Calculated properties

* Ni2CoSb8 (P-1, #2): DFT (r2SCAN) DOS near EF (about ±0.4 eV) 0.450 states/eV per atom, polycrystalline shear modulus in the Voigt-Reuss-Hill approximation 33.48 GPa, isotropic Young's modulus in the Voigt–Reuss–Hill (VRH) scheme 88.37 GPa, ν (Hill average) 0.320, vL (polycrystal) 4.029 km/s, aggregate shear-wave velocity VS 2.075 km/s
* SnAu2Y (Fm-3m, #225): BEEF-vdW DOS near EF (about ±0.4 eV) 0.341 states/eV per atom
* Mo2WNbTe8 (Pmm2, #25): MS0 DOS near EF (about ±0.4 eV) 0.357 states/eV per atom
* Ti5Sc3N8 (R-3m, #166), -2% [1-100] uniaxial strain: DFT (r2SCAN) DOS near EF (about ±0.4 eV) 0.343 states/eV per atom, energy difference ΔE with respect to the unstrained lattice 6.117 meV/atom, tension-positive uniaxial stress -9.366 GPa
* CaSn2Cu3O6 (P4mm): MN15-L DOS near EF (about ±0.4 eV) 0.346 states/eV per atom
* VMgN2 (R-3m, #166), (10-11)-layered antiferromagnetic order: DFT (PBEsol) DOS near EF (about ±0.4 eV) 0.488 states/eV per atom, largest local magnetic moment (spin contribution) 0.000 μ_B, relative energy vs. FM start -0.06 meV per V atom
* WMo2VO8 (P2/m): M11-L DOS near EF (about ±0.4 eV) 0.522 states/eV per atom
* C6H8N8Se8 (C2/m, #12), pressurized to 3 GPa: r2SCAN-L DOS near EF (about ±0.4 eV) 0.141 states/eV per atom
* C4N5S3 (P-1), +2% uniaxial strain along [010], other dimensions held: r2SCAN+D4 DOS near EF (about ±0.4 eV) 0.183 states/eV per atom, energy difference ΔE with respect to the unstrained lattice 0.715 meV/atom, tension-positive uniaxial stress 0.802 GPa
* Nb5TaC3S6 (Cm, #8): optB86b-vdW DOS near EF (about ±0.4 eV) 0.292 states/eV per atom
* CoPtAl2 (P1): DFT (PBEsol) DOS near EF (about ±0.4 eV) 0.655 states/eV per atom, spin polarization P close to the Fermi level -16.18 %, largest local magnetic moment (spin contribution) 0.453 μ_B, ΔE vs. P21 order -2.527 meV/atom
* NbP6O12 (R-3, #148), (0001) biaxial strain, ε = +2.4%: rVV10 DOS near EF (about ±0.4 eV) 0.294 states/eV per atom